When ScNbO4 [I41/a] is calculated with PET-OMAD-S (machine-learned potential), the energy relative to the P2/c phase is 25.25 meV atom⁻¹.